orthorhombic RhNbGe in #62 by DFT (r2SCAN) → net magnetic moment μ 0.00 Bohr magnetons per atom
trigonal AuRh5C4 in #164 by DFT (r2SCAN) → net magnetic moment μ 0.00 Bohr magnetons per atom
Mo3Al4B2 in C2 by DFT (r2SCAN) → net magnetic moment μ 0.00 Bohr magnetons per atom
monoclinic SnHgNaK in #11 by r2SCAN+rVV10 → net magnetic moment μ 0.00 Bohr magnetons per atom
monoclinic Hf2SiO6 in #13 by DFT (r2SCAN) → net magnetic moment μ 0.00 Bohr magnetons per atom
orthorhombic Fe2Mn2Nb2Si5 in #72 by DFT (r2SCAN) → net magnetic moment μ 0.00 Bohr magnetons per atom
tetragonal Mn2SrN2 in #139 by DFT (r2SCAN) → net magnetic moment μ 0.00 Bohr magnetons per atom
Mo2MnAl2B2 in Cmmm by DFT (r2SCAN) → net magnetic moment μ 0.00 Bohr magnetons per atom